Calculated properties

DFT (r2SCAN) run on CaZn15Si8O40 (space group P1), (021) surface finished: surface energy σ = 0.70 J m⁻²
r2SCAN+rVV10 run on Gd3CuO6 (space group Ia-3) finished: maximum local moment m_max = 6.82 μ_B, μ_0M_s = 1.57 T, energy gain of the FM state over the most stable alternative spin configuration = -29 meV per magnetic atom
band alignment in G0W0 (on r2SCAN's bands) run on LiAlTe2 (space group I-42d), (101) surface (remark: from the mean of two faces 0.9 eV apart; about 0.3 eV more on a face of like energy) finished: G0W0 ionization potential = 6.61 eV, G0W0 electron affinity of the most stable surface = 2.87 eV
DFT (r2SCAN) run on IrMgO4 (010) (space group P2/c) finished: IP = 5.73 eV